Computed values

Formula; Functional; Remark; Result
Ir(111) on La-ended La2SiO5(010) (X1 oxyorthosilicate structure); r2SCAN+rVV10 with HSE06 band edges; -; Schottky barrier to the conduction band 3.08 eV
IrO2/AlGaN2(0001) metal-semiconductor junction; r2SCAN with HSE06 band edges; this method failed its lab check; "Schottky barrier to the conduction band 2.08 eV; Schottky barrier to the valence band 2.11 eV"